First-principles data

According to MACE-MPA-0 (machine-learned potential), Li$_{2}$Mg$_{4}$CoAu in R$\bar{3}$m has an arithmetic mean of the Voigt and Reuss shear moduli of 27.18 GPa, an E$_{Hill}$ of 68.62 GPa, a C$_{11}$ of 97.06 GPa, a C$_{12}$ of 30.59 GPa, a C$_{13}$ of 19.78 GPa and a C$_{33}$ of 98.70 GPa.